DFT results

r²SCAN run on W2Mo3Si3 (Ibam) finished: W 5d projected DOS at the Fermi level (states/eV per W atom) = 0.64, Mo 4d projected DOS at the Fermi level (states/eV per Mo atom) = 0.69, Si 3p projected DOS at the Fermi level (states/eV per Si atom) = 0.063